Calculated properties

Within PBEsol, AlGaIn2N4 (Pc) is found to have a shortest distance from N to its first shell of neighbours of 1.901 Å and a longest distance from N to its first shell of neighbours of 2.155 Å.